{"formula": "SiH₃Cl adsorbed on H-terminated Si(111), with one H on each top Si atom", "case": "intact molecule, surface coverage 0.87 nm^-2", "xc": "r²SCAN+rVV10", "remark": "not checked against measurements", "adsorption energy (negative if bound) [eV]": -0.18}
{"formula": "NH2 adsorbed on amorphous SiO2 with 4.1 Si-CH3 per nm²", "case": "coverage 0.69 per nm², intact", "xc": "HSE06-D3//r²SCAN+rVV10", "remark": "not checked against measurements; one small patch, and a learned potential made the glass", "adsorption energy (negative if bound) [eV]": -0.37}